{"formula": "zinc-blende GaAs", "sg": "F-43m", "case": "Zn on Ga's site, charge -1", "xc": "PBEsol", "shortest Zn–As distance around Zn (×4) [Å]": 2.43, "Zn–As bond-stretching stiffness for each of the 4 As atoms closest to Zn [eV/Å²]": 5.0}